Computed values

| Formula | Space group | Method | Remark | Result |
|---|---|---|---|---|
| C₉H₁₀NO₉Tb | P1̄ | DFT-HSE06 | 4f levels left out | theoretical lowest direct bandgap 3.77 eV |
| Rb₅NbO₄F₂ | Amm2 | DFT-r2SCAN | - | number of electrons in occupied 2p states per F atom 5.9; band center ε_2p − E_VBM of occupied F states -1.70 eV |
| olivine-type Mg₂SnSe₄ | - | r2SCAN+rVV10 | - | m*h,b 1.2 mₑ; a-axis hole effective mass 1.7 mₑ; c-axis hole effective mass 2.3 mₑ |
| Hf₂Pt₃ | Cmcm | DFT-r2SCAN | - | Hf 5d partial density of states at the Fermi level per eV per Hf atom 0.52; Pt 5d partial density of states at the Fermi level per eV per Pt atom 0.17 |